Calculated properties

α-cristobalite SiO2(101) with 4.9 single silanols per nm², C atom (in C12H16HfN; bonded to 3 C and Hf; one of 2 alike) of the adsorbed product of the step O-Hf(MeCp)2(OMe)* + NH3 → O-Hf(MeCp)2(NH2)* + MeOH (earlier: Hf(MeCp)2Me(OMe) binds at O-H and loses Me as CH4), coverage 0.61 per nm² by PBEsol ΔSCF on r²SCAN+rVV10 geometries (remark: its lab check passed, but had no case like this; the product may have lower forms) -> C 1s BE (vs. E_vac of the adsorbate-free surface, one-point calibration to experiment) 290.55 eV
clean TiN(100), C atom (in C5H9O2; bonded to 4 C) of reacted tBuCOOH (split into C5H9O2 (on Ti) and H (on Ti)), 0.86 nm⁻² coverage by PBEsol ΔSCF on r²SCAN+rVV10 geometries (remark: its lab check passed, but had no case like this; other products may be lower; the hole is probably overscreened in this small cell; a charge-transfer final state, so the main line may lie higher) -> C 1s XPS peak position on a Fermi-referenced binding-energy scale calibrated with one measured line 286.19 eV